Task: estimate the DD-r²SCAN + one-dimensional multiphonon theory with HSE06 coupling result for a niobium-for-magnesium substitution (Nb_{Mg}) in rock-salt MgO (net spin 2 μB at charge +1 and 3 μB at charge 0) (remark: the carrier changes its orbital on the way; other routes probably dominate; such values missed their lab check badly, and real capture can be far faster).
Answer: direct multiphonon electron capture cross-section at 300 K, charge state +1 9.2e-23 cm²

Task: estimate the DD-r²SCAN + one-dimensional multiphonon theory with HSE06 coupling result for Mg on Hf's site next to interstitial H in monoclinic HfO2 (space group P21/c) (net spin 1 μB at charge -2 and 0 μB at charge -3, in a metastable form at charge -2) (remark: one charge is never the lowest (negative U); the pair isn't bound at some charges; one vibration describes it poorly; the carrier changes its orbital on the way; from an extrapolated curve; such values missed their lab check badly, and real capture can be far faster).
Answer: direct multiphonon electron capture cross-section at 300 K, charge state -2 4.1e-19 cm²

Q: What does DD-r²SCAN + one-dimensional multiphonon theory with HSE06 coupling give for F on C's site next to a vacancy of C in 4H-SiC (space group P63mc) (on the quasi-cubic site of C and the quasi-cubic site of C, net spin 1 μB at charge +2 and 0 μB at charge +1, in a metastable form at charge +1) (remark: such values missed their lab check badly, and real capture can be far faster)?
A: The direct multiphonon hole capture cross-section at 300 K, charge state +1 is 1.1e-21 cm².